Computed values

| Crystal | Space group | System | Functional | Result |
|---|---|---|---|---|
| TaW4Ge2Si8 | I4/mmm | As substitutional on Ge, x_As = 25% | r2SCAN | lattice constant a 3.244 Å; lattice constant c 39.74 Å; mean distance from the doped site to its 10 nearest neighbours 2.705 Å; change in volume per atom 0.123 % |
| In4Al4P5Sb3 | Pm | neutral P-on-Sb antisite (next to 1 Al and 3 In), 64-atom cell | mBEEF | theoretical widest gap near the Fermi level 0.749 eV; theoretical gap between filled and empty levels 0.749 eV |
| AgCu3 | - | (110) film, about 8 Å thick ({100} on the underlying cubic axes), with In for the outermost Ag | HSE03 | work function 4.38 eV |
| NaLi2CoF6 | R3 | Zn substituting for Li (6-fold site), 1 in 8 | PBEsol | theoretical widest gap near the Fermi level 0.824 eV; theoretical gap between filled and empty levels 0.000 eV |